[PBE] W2CoGa [Fm-3m] (remark: doubtful): magnetic moment = 0.28 μB per atom
[TPSS] tetragonal B2 Mn1 Nb2 [P4/mbm, #127], FM: magnetic moment = 0.08 μB per atom
[r2SCAN] SmPd2Ga2 [I4/mmm], -1.6% uniaxial strain along [100]: magnetic moment = 1.21 μB per atom
[LAK] rhombohedral Co3 Mo4 [R3, #146], P = 10 GPa: magnetic moment = 0.62 μB per atom
[PBEsol] rhombohedral Cd1 Mn2 Ni4 Si1 [R-3m, #166]: magnetic moment = 0.99 μB per atom
[PBEsol] MnPdAsCl [P3m1], at 4 GPa: magnetic moment = 0.72 μB per atom
[LDA] orthorhombic Ru3 Si3 V1 Zr2 [Amm2, #38]: magnetic moment = 0.00 μB per atom
[PBEsol] LiFeP2O7 [P21], -3% uniaxial strain along [001] (remark: not the ground state): magnetic moment = 0.45 μB per atom
[PBEsol] monoclinic Cd2 Co1 Mg1 O4 [Cm, #8], uniaxial [001] strain of -4.5%: magnetic moment = 0.00 μB per atom
[r2SCAN] orthorhombic F7 Mn1 Na2 Rh1 [Imma, #74]: magnetic moment = 0.00 μB per atom
[RPBE] orthorhombic Na1 S1 Se1 Ti1 [Pmm2, #25]: magnetic moment = 0.25 μB per atom
[rSCAN] orthorhombic Cr3 Hf1 N5 Zr1 [Imm2, #44]: magnetic moment = 0.83 μB per atom
[PBE] rhombohedral Cr1 N4 Zr3 [R-3m, #166], keeping the CrNb3N4 lattice (remark: doubtful): magnetic moment = 0.24 μB per atom
[PBEsol] hexagonal B2 Pr1 Ru3 [P6/mmm, #191], -3% biaxial strain parallel to (0001), zero out-of-plane strain: magnetic moment = 0.02 μB per atom
[PBE+U] monoclinic O9 Re1 Sr3 V2 [C2, #5]: magnetic moment = 0.00 μB per atom
[PBE] orthorhombic B2 C2 Fe1 Lu2 [Ibam, #72]: magnetic moment = 0.00 μB per atom
[PBEsol] orthorhombic Co2 Fe2 Mn1 [Imm2, #44], uniaxial [100] strain of -2% (remark: doubtful): magnetic moment = 0.30 μB per atom
[PBEsol] orthorhombic Ag2 Ni1 Pd1 [Pmmm, #47], (010) in-plane biaxial strain of -0.8%: magnetic moment = 0.11 μB per atom
[PBEsol] trigonal Fe2 Ge2 Mn1 Pt1 [P3m1, #156], keeping the MnFe2NiGe2 lattice: magnetic moment = 0.84 μB per atom
[r2SCAN] cubic Cd1 Tm1 [Pm-3m, #221], keeping the TmZn lattice: magnetic moment = 0.78 μB per atom
[PBEsol] rhombohedral Cu1 O6 Sn2 Zn1 [R3, #146], P = 4 GPa: magnetic moment = 0.10 μB per atom
[MS2] cubic Ga4 Mn1 [Im-3m, #229], uniaxial [110] strain of -3%: magnetic moment = 0.00 μB per atom
[r2SCAN] LiNbO3-type MnTiO3, (0001) in-plane biaxial strain of +1.5%: magnetic moment = 0.00 μB per atom
[revPBE] cubic Cu1 Ga2 O4 [Fd-3m, #227], keeping the MnGa2O4 lattice: magnetic moment = 0.00 μB per atom